First-principles data

TiGeSi(0 0 1) slab (C2/c), 6.5 Å film by DFT (LDA) => density of states within about 0.2 eV of the Fermi energy 0.971 states/eV per atom
Cd6SSe5 (Cm), neutral Cd vacancy (V_Cd) (site 5 of 6), 24-atom cell, from the pure elements by DFT-PBE => formation enthalpy 3.4 eV
TaNbW2Si8 (Cmm2) by DFT-PBEsol => unit-cell parameter a 4.576 angstrom, unit-cell parameter b 7.973 angstrom, unit-cell parameter c 9.136 angstrom, theoretical density 8.630 g/cm³, mean nearest-neighbor separation 2.630 angstrom, separation of the closest pair of atoms 2.614 angstrom
HgSnCO (R3m), neutral Hg vacancy (V_Hg), 64-atom cell, from the pure elements by DFT-PBEsol (remark: doubtful: it includes the strain energy of another functional's geometry) => formation enthalpy 3.5 eV
Mg4ZnO5 (Immm) by rigid-ion Morse (force field) (remark: without LO-TO splitting) => ω_max(Γ) 676 cm^-1
MgCdS2 (P3m1), (11-20) surface, 6.2 Å film by DFT-HSE06 => computed E_g (direct) 3.553 eV
Sn3GeSi2N8 (Pm) by DFT-PBEsol => atomic volume 14 A^3/atom
ordered In0.5Al0.5P (Cm) by DFT-PBE => Debye temperature Θ_D from the average sound velocity 377.6 K
MgSnO2 (P21/m) by MACE-MPA-0 (machine-learned potential) => heat of formation -1.9 eV atom⁻¹
PtNiGeSi(0 1 0) slab (Pmc21), 17.6 Å film by MACE-MPA-0 (machine-learned potential) => surface energy σ 1.5 J m-2
Sb2Se2Te (R3m), Bi substituting for Te, 1 in 7 by PET-MAD-S 1.6 (machine-learned potential) (remark: doubtful: it includes the strain energy of another functional's geometry) => substitution energy E_sub 0.4 eV
ZrO2 (P42/nmc), (101) surface, 14.7 Å film by DFT (LDA) (remark: doubtful: it includes the strain energy of another functional's geometry) => surface energy σ 1.5 J m-2; vs experimental value: ZrO2 (tetragonal, P42/nmc): mean surface energy = 0.9 J/m² (nanostructure, surface enthalpy, nanocrystalline samples, area from XRD crystallite size, oxide melt solution calorimetry)